At the DFT-LDA level, an ultrathin sheet of SrH2S2 (P-3m1, No. 164) (2 monolayers) shows a computed direct band gap of 3.523 eV.
At the DFT (r2SCAN) level, a neutral Co vacancy (next to 4 Co and 4 Fe) in FeCo2 (P4/mmm) (24-atom cell) shows a mean outward relaxation of the nearest neighbours around the defect of -0.083 angstrom and a maximum displacement of a host atom from its unrelaxed position of 0.098 angstrom.
At the DFT-LDA level, Pb6Te3SeBr4 (P1) (remark: doubtful: it includes the strain energy of another functional's geometry) shows an E_form of -0.72 eV/atom.
According to DFT (PBEsol), a Pt-on-Sn substitution (PtSn) in CdSnP2 chalcopyrite (site fraction 1/8) has a substitutional energy of 0.80 eV.
At the DFT (r2SCAN) level, the MgPt2Si2 (100) surface (C2/m, No. 12) (slab thickness = 9.9 Å) shows a work function of 4.25 eV.
According to SevenNet-l3i5 (machine-learned potential), Ca2Pd2Au3 (C2/m, No. 12) has a Hill shear modulus of 22.06 GPa, an E_VRH of 60.50 GPa, a Voigt-Reuss-Hill Poisson ratio ν_VRH of 0.371, a polycrystalline longitudinal sound velocity of 3.280 km s⁻¹, a S-wave velocity of the polycrystalline material of 1.485 km s⁻¹ and a Debye temperature from elastic wave velocities of 180.8 K.
At the rVV10 level, an ultrathin sheet of TaMoS2Te2 (Pm, No. 6) (2 monolayers) (remark: doubtful) shows a work function of 5.13 eV.
According to DFT-LDA, a slab model of the (100) surface of NbRh5 (≈8 Å thick, Nb → Ta substitution at the outermost Nb sites) has a DOS near EF (about ±0.2 eV) of 1.361 states/eV per atom.
According to DFT (PBEsol), the (001) surface of Ru2Ni (Cmcm) (8.4 Å film) has a DOS near EF (about ±0.2 eV) of 1.081 states/eV per atom.
According to DFT (PBEsol), a Se-on-Al substitution (SeAl) in NiAs-type AlAs (site fraction 1/18) has a DOS near EF (about ±0.4 eV) of 0.238 states/eV per atom.
At the DFT (r2SCAN) level, KAsF4 (C2, No. 5) shows a lattice parameter a of 7.780 angstrom, a lattice parameter b of 4.515 angstrom, a cell length c of 6.089 angstrom, a crystal density of 3.131 g/cm³, an average nearest-neighbor distance ⟨dNN⟩ of 1.986 angstrom and a mean bond length at the K site for 10-fold coordination of 2.977 angstrom.
According to DFT (PBEsol), YNpSb2 (P4/mmm, No. 123) has a Voigt-Reuss-Hill Poisson ratio ν_VRH of 0.293.
At the DFT (PBEsol) level, a neutral vacancy on the Si sublattice (VSi) (next to 1 Ge and 3 Sn) in Si4GeSn3 (R3, No. 146) (32-atom host supercell, chemical potentials taken from the elemental phases) shows a formation energy of 0.24 eV.
According to DFT (PBEsol), the HfCo6Si6 (10-11) surface (P6/mmm, No. 191) (slab thickness = 3.7 Å) has a γ_surf of 2.29 J/m2.
At the DFT (r2SCAN) level, the (110) surface of Ca2Ti3O8 (C2/m) (5.2 Å film) shows a γ_surf of 0.99 J/m2.
According to optB88-vdW, a Zr-on-La substitution (ZrLa) in La3Pd2CuAl3 (P31m, No. 157) (site fraction 1/9) (remark: doubtful: it includes the strain energy of another functional's geometry) has a substitutional energy of 0.62 eV.
According to DFT (PBEsol), Al substituting for Pb (site 1 of 2) in PbCdSe2 (C2/m) (1 in 12) (remark: doubtful) has a substitutional energy of 0.12 eV.
According to DFT-LDA, a Hf-on-Zr substitution (HfZr) in Sc3ZrSn2 (P-4m2, No. 115) (site fraction 1/4) has a DOS near EF (about ±0.4 eV) of 0.906 states/eV per atom.
At the r2SCAN+SOC level, the RhAl8 (100) surface (I4/mmm, No. 139) (slab thickness = 16.8 Å) shows a computed energy gap of 0.00 eV.
According to DFT (PBEsol), the HfTiPdCu (110) surface (P4mm, No. 99) (slab thickness = 9.1 Å) has a γ_surf of 1.87 J/m2.
According to DFT (PBEsol), Ga3AlBAs5 (Cm, No. 8) has a lattice parameter a of 12.84 angstrom, a lattice parameter b of 19.31 angstrom and a cell length c of 9.513 angstrom.
At the DFT (r2SCAN) level, a neutral vacancy on the Mg sublattice (VMg) in BaMg2PtSi (I4mm, No. 107) (25-atom host supercell, chemical potentials taken from the elemental phases) shows a formation energy of 1.92 eV.
At the GFN1-xTB (tight binding) level, Ge7SbSi16 (Pm) (middle pair) shows a pair interaction energy (negative = attractive) of 0.099 eV.
At the DFT (PBEsol) level, TaTi3Rh4Cu16 (P-43m, No. 215) shows a cell volume per atom of 12.3 Å^3/atom.